Within HISS + transition-state theory with r2SCAN prefactors, H interstitial in amorphous In-Al-O (In:Al = 2:1) (site-averaged) (remark: a learned potential made the glass; not checked against measurements; in r2SCAN it would probably ionise first at some sites) is found to have a log10 of the lowest-barrier hop's rate per second (charge -1, H moves among the metals, at 100 °C) of 0.8, a log10 of the lowest-barrier hop's rate per second (charge -1, H moves among the metals, at 250 °C) of 4.3 and a log10 of the lowest-barrier hop's rate per second (charge -1, H moves among the metals, at 400 °C) of 6.3.
Within HSE06, Si-site P complexed with H in the vicinity of the Si(001)–SiO2 interface (at a depth of 2.7 Å in the Si from interface 1) (remark: one site in one model; one charge is only metastable; includes a wider rearrangement of the stack; its depth differs with its charge; this method missed its lab check) is found to have a transition level above valence band of Si (+2/0) of -0.58 eV and a transition level above valence band of Si (+1/0) of -1.50 eV.
Within r2SCAN+rVV10, an orthorhombic (Pca2_1) HfO2(001) ferroelectric capacitor with Pt(110) electrodes at zero bias (8 cation planes thick, fcc Pt strained to fit the film, abrupt single-domain model, polarization counted from cubic fluorite, polarized from bottom to top, with one O moved from the film's outermost layer into the electrode at the bottom interface, one per 79 Å², neutral cell, planes counted from the interface that the polarization points away from) (remark: not checked against measurements; the electrode is strained by up to 6.2%; an electrode reconstructed; the defect may be spread over several sites) is found to have a defect-induced band shift relative to the Fermi level in cation plane 7 of -0.14 eV and a defect-induced band shift relative to the Fermi level in cation plane 8 of -0.13 eV.
Within HISS, an O vacancy with added NH near the interface of amorphous Al2O3 on amorphous In3GaZn2O8 (0.4 Å into the amorphous In3GaZn2O8 from interface 1) (remark: one site in one model; shallow levels aren't counted; the passivant doesn't stay bonded at the defect; includes a wider rearrangement of the stack; a more oxidized form may be more stable) is found to have a stable charge with the Fermi level at the VBM of amorphous In3GaZn2O8 of 6 e.
A Si atom (in C8H20N2Si; bonded to H and 2 N, and to 2 Mo of the surface) of reacted SiH2(NEt2)2 (split into C8H21N2Si (on Mo) and H (on Mo)) on bare Mo(110) (coverage 0.65 per nm²) was studied in RPBE ΔSCF on r2SCAN+rVV10 geometries (remark: not checked against measurements; other products may be lower), where its core-level Si 2p3/2 binding-energy shift (relative to Si bonded to 2 H and 2 N in gaseous SiH2(NEt2)2, after adding the adsorbate-free surface's work function) equals -1.00 eV.
An O atom (bonded to 3 In and 1 Ga; 3.75 Å from the defect) at an O vacancy (charge +2; the missing O was bonded to 1 In, 2 Ga and 1 Zn; nearest metals In at 2.2 Å, Ga at 2.3 Å, Ga at 2.3 Å, Zn at 2.4 Å and Ga at 3.2 Å) in amorphous mixed oxide of indium, gallium and zinc in the atomic proportions 1:2:1 was studied in r²SCAN (remark: not checked against measurements; a learned potential made the glass; includes a lasting rearrangement of the glass; without the cell's charged background, about 0.2 eV higher per unit of positive charge; with the core hole its sign may differ), where its initial-state O 1s binding-energy shift (relative to its element's mean in the defect-free film) equals 0.24 eV and its initial-state O 1s binding-energy shift (relative to the same atom without the defect) equals 0.27 eV.
Vacancy-assisted platinum migration in hexagonal TaN in No. 187 (occupying the N lattice site, associated with a missing N atom) was studied in RPBE on r2SCAN geometries (remark: not checked against measurements; the host rearranges differently round the pair and the lone vacancy), where its solute-vacancy binding energy (positive if they attract) equals 1.08 eV.
RhO adsorbed on Rh(100) was studied in r2SCAN+rVV10//rev-vdW-DF2 (remark: the same calculation in rev-vdW-DF2 missed its lab check), where its formation energy (against Rh(s), H2O(g) and H2(g)) equals 1.14 eV.
the reaction acac* → CH3C(O)CC(CH3)O* + H* on Co/Si-terminated CoSi2(110) (acac: acetylacetonate) was studied in RPBE//rev-vdW-DF2 (remark: not checked against measurements; the surface itself rearranges), where its reaction energy (each species adsorbed separately) equals 0.23 eV.
a Ge2O≡Si• center near the interface of HfO2/SiO2 with Si0.75Ge0.25(001) coherently strained to Si (0.4 Å into the Si0.75Ge0.25 from interface 4, the lower (001) face of Si0.75Ge0.25 against SiO2, total charge 0, reaction: Si-F → bare Si + F in a nearby bond) was studied in HSE06 (remark: one path at one site in one model; the bonds that change differ from those named; not checked against measurements), where its forward barrier equals 2.58 eV, its reverse barrier equals 0.67 eV and its reaction energy (final less initial state) equals 1.90 eV.
Within rev-vdW-DF2 with HSE06 band edges, silicon replacing oxygen in rhombohedral LaAlO3 (Δμi = 0 for all elements, relative to the elemental phases) (remark: an unsure finite-size correction; not checked against measurements) is found to have a formation energy with Fermi level in mid gap of 9.81 eV and a most stable charge with Fermi level in mid gap of 4 e.
The Co-F pair (Co on Cu's site and F on Cu's site) in Cu in Fm-3m (108-site supercell, 4.61 Å apart, on lattice sites 4.37 Å apart, sharing no host neighbours) was studied in r²SCAN (remark: this method missed its lab check on indium's pairs in Cu and Ag; a lower filling of the d orbitals may be missing), where its binding energy (positive if they attract) equals 0.009 eV.